| formula | space group | case | method | remark | result |
|---|---|---|---|---|---|
| Pb2Ge2Se2STe3 | Cm, No. 8 | - | PBEsol | - | density of states within about 0.4 eV of the Fermi level 0.479 states/eV per atom |
| ZrTiCoSi2 | I-4m2, No. 119 | - | PBEsol | - | density of states within about 0.4 eV of the Fermi level 0.864 states/eV per atom; spin polarisation near the Fermi level 19.28 %; largest spin moment on one atom 0.588 μB |
| η2-AlCu | - | Zn-on-Cu substitution (Zn_Cu) (site 2 of 3), dopant: Zn, 20% | r2SCAN | - | density of states within about 0.4 eV of the Fermi level 0.211 states/eV per atom |
| TaNbSi4 | P2 | - | r2SCAN | - | density of states within about 0.4 eV of the Fermi level 0.280 states/eV per atom |
| δ′-Ti2N | - | - | PBEsol | - | density of states within about 0.4 eV of the Fermi level 0.470 states/eV per atom |
| NbMoSe4 | P-6m2, No. 187 | - | r2SCAN+D3(BJ) | doubtful | density of states within about 0.4 eV of the Fermi level 0.371 states/eV per atom |
| NbWSSe3 | P3m1 | Ta substituting for W, 1 in 4 | r2SCAN+D3(BJ) | doubtful | density of states within about 0.4 eV of the Fermi level 0.452 states/eV per atom |
| CuGaS2 | P4/mmm, No. 123 | neutral antisite S on the Cu sublattice (S_Cu), 32 atoms per supercell | PBEsol | - | density of states within about 0.4 eV of the Fermi level 0.319 states/eV per atom |
| TiSi | Cmmm, No. 65 | - | revPBE | - | density of states within about 0.4 eV of the Fermi level 0.606 states/eV per atom |
| BaSrNb2O6 | P4/mmm, No. 123 | - | SCAN | doubtful | density of states within about 0.4 eV of the Fermi level 0.243 states/eV per atom |
| TaMoCo4 | F-43m, No. 216 | neutral antisite Co on the Mo sublattice (Co_Mo), 24 atoms per supercell | r2SCAN | - | density of states within about 0.4 eV of the Fermi level 1.077 states/eV per atom; spin polarisation near the Fermi level -30.44 %; net spin moment of the cell 27.6 μB; largest spin moment on one atom 1.691 μB |
| Mo2CrN3 | R32, No. 155 | - | MS2 | - | density of states within about 0.4 eV of the Fermi level 0.597 states/eV per atom |
| CrNbS4 | P-6m2, No. 187 | neutral S-site vacancy (V_S) (next to 3 Cr), 24 atoms per supercell | r2SCAN | - | density of states within about 0.4 eV of the Fermi level 0.486 states/eV per atom; spin polarisation near the Fermi level 14.28 %; net spin moment of the cell 10.31 μB; largest spin moment on one atom 2.399 μB |
| LaCuGa3 | I4mm, No. 107 | - | PBEsol | - | density of states within about 0.4 eV of the Fermi level 0.315 states/eV per atom |
| Pt4S2Se3Te3 | P3m1, No. 156 | P-on-Te substitution (P_Te) (site 2 of 3), site fraction 1/9 | PBE+D3(BJ) | - | density of states within about 0.4 eV of the Fermi level 0.298 states/eV per atom |
| MnP-type PtSi | - | - | r2SCAN | - | density of states within about 0.4 eV of the Fermi level 0.223 states/eV per atom |
| SnSi4C2Ge3 | Cm, No. 8 | neutral native Ge interstitial (Ge_i), 30 atoms per supercell | AM05 | - | density of states within about 0.4 eV of the Fermi level 0.076 states/eV per atom |
| TiNbW2S4Se4 | P-6m2, No. 187 | - | r2SCAN+D3(BJ)-ATM | - | density of states within about 0.4 eV of the Fermi level 0.419 states/eV per atom |
| PbCdTe2 | R-3m, No. 166 | - | PBE | - | density of states within about 0.4 eV of the Fermi level 0.151 states/eV per atom; shear modulus (Hill average) 18.42 GPa; Young's modulus (Hill average) 48.31 GPa; elastic constant C11 65.87 GPa; elastic constant C12 30.44 GPa; elastic constant C13 32.12 GPa |
| Ni3Al4 | R-3m | Au substituting for Ni (next to 3 Al and 9 Ni), 16.7% Au | PW91 | - | density of states within about 0.4 eV of the Fermi level 0.535 states/eV per atom |
| TaWS2Se2 | P3m1, No. 156 | As-on-Se substitution (As_Se) (next to 3 Ta), dopant: As, 12.5% | rev-vdW-DF2 | - | density of states within about 0.4 eV of the Fermi level 0.388 states/eV per atom |
| B2 CoFe | Pm-3m | Ru substituting for Co, 25% Ru | LAK | - | density of states within about 0.4 eV of the Fermi level 0.240 states/eV per atom; spin polarisation near the Fermi level 6.16 %; net spin moment of the cell 18.7 μB; largest spin moment on one atom 3.154 μB |
| Li2Ag2Sn2Sb3As | Fmm2, No. 42 | - | PBE | - | density of states within about 0.4 eV of the Fermi level 0.216 states/eV per atom; energy of mixing from LiAgSnSb2 and LiAgSnAs2 in the P-4m2 structure 4.051 meV/atom |
| Hf3Ta2S6Se4 | P3m1 | P substituting for Se (site 4 of 4), 1 in 12 | PBE+D3(BJ) | - | density of states within about 0.4 eV of the Fermi level 0.339 states/eV per atom |
| Sn2Ge3Si7 | P3m1, No. 156 | - | PBEsol | - | density of states within about 0.4 eV of the Fermi level 0.131 states/eV per atom |
| Zr2Ti2CN3 | R3m | neutral N vacancy (site 2 of 3), 32-atom cell | PBEsol | - | density of states within about 0.4 eV of the Fermi level 0.347 states/eV per atom |
| ordered In0.5Ga0.5Te | Pm, No. 6 | Cd-on-In substitution (Cd_In) (site 1 of 3), dopant: Cd, 8.33% | PBE+D3(BJ) | - | density of states within about 0.4 eV of the Fermi level 0.370 states/eV per atom |
| ZrNbN2 | P-6m2, No. 187 | neutral N-site vacancy (V_N), 36 atoms per supercell | PBE | - | density of states within about 0.4 eV of the Fermi level 0.406 states/eV per atom |
| ordered NiGa0.5Al0.5 | P4/mmm, No. 123 | - | PW91 | - | density of states within about 0.4 eV of the Fermi level 0.444 states/eV per atom |
| FeIrMn2 | Fm-3m, No. 225 | neutral antisite Ir on the Fe sublattice (Ir_Fe), 32 atoms per supercell | LAK | - | density of states within about 0.4 eV of the Fermi level 0.996 states/eV per atom; spin polarisation near the Fermi level -8.82 %; net spin moment of the cell 78.09 μB; largest spin moment on one atom 3.473 μB |
| ZrTe2 | C2/m | - | WC | - | density of states within about 0.4 eV of the Fermi level 0.333 states/eV per atom |
| Ba2TaSnO6 | Fm-3m, No. 225 | - | WC | - | density of states within about 0.4 eV of the Fermi level 0.174 states/eV per atom |